1. UCdO₄ (space group R3̄m, no. 166), +1.5% biaxial strain in the (0001) plane: r²SCAN conduction-band effective mass 3.39 m0
2. Pb₂ZrO₄ (space group I4/mmm, no. 139): PBEsol conduction-band effective mass 0.38 m0
3. Ga₆PAs₅ (space group R3, no. 146): SCAN conduction-band effective mass 0.06 m0
4. Li₂RaGeSe₄ (space group I4̄2m, no. 121), -2.4% uniaxial strain along [100], other dimensions held: r²SCAN conduction-band effective mass 0.41 m0
5. β-KrF2 (space group P42/mnm), at 8 GPa: rVV10 conduction-band effective mass 0.69 m0
6. PbZn6S7 (space group R3m), on the lattice of CdZn6S7: BEEF-vdW conduction-band effective mass 1.08 m0
7. Ge₂ZrTiO₆ (space group Pm, no. 6): r²SCAN conduction-band effective mass 1.43 m0
8. Ge₂N₂O (space group Cmc2₁, no. 36), -1% uniaxial strain along [010]: PBEsol conduction-band effective mass 0.32 m0
9. C4H15B11Br6Sn (space group P-1): r2SCAN+D3(BJ) conduction-band effective mass 0.96 m0
10. Pb₂GeO₄ (lead orthogermanate) (space group I4/mmm, no. 139): r²SCAN conduction-band effective mass 0.28 m0
11. AgCd₂AlS₄ (space group Ama2, no. 40): PBEsol conduction-band effective mass 0.16 m0
12. C6H3I3 (space group P212121): optB86b-vdW conduction-band effective mass 1.24 m0
13. WMoO₆ (space group P3m1, no. 156), P3m1 order with 67% unlike pairs: r²SCAN conduction-band effective mass 0.93 m0
14. demicheleite-(I) (bismuth sulfide iodide): rev-vdW-DF2 conduction-band effective mass 0.33 m0
15. MgGeIn₂Sb₂O₈ (space group Cm, no. 8): r²SCAN (remark: doubtful) conduction-band effective mass 1.12 m0
16. C₂H₆Hg (space group P2₁/c, no. 14): rVV10 conduction-band effective mass 0.89 m0